DFT results

With r2SCAN meta-GGA, we obtain for LiMg<sub>2</sub>NaO<sub>8</sub>Sb<sub>2</sub> [I-4] a mean atomic volume of 11.7 Å³ per atom.
Calculations on Ni<sub>2</sub>Y<sub>5</sub> [C2/c] with r2SCAN meta-GGA yield a mean atomic volume of 25.7 Å³ per atom.
With DFT (PBEsol), we obtain for BeCd<sub>2</sub>MgTe<sub>4</sub> [I-4] a mean atomic volume of 30.4 Å³ per atom.
With r²SCAN+rVV10, we obtain for Mg3WN4 [Pmn21] a mean atomic volume of 12.8 Å³ per atom.
With r2SCAN meta-GGA, we obtain for CaHg2O2 [C2/c] a mean atomic volume of 18.9 Å³ per atom.
With r²SCAN+rVV10, we obtain for KAlHfSiN4 [P21/m] a mean atomic volume of 12.1 Å³ per atom.
Calculations on BaGeLaPd [Pmmn] with r²SCAN+rVV10 yield a mean atomic volume of 28.9 Å³ per atom.
With r2SCAN meta-GGA, we obtain for BaP<sub>2</sub>U [R-3m] a mean atomic volume of 28.4 Å³ per atom.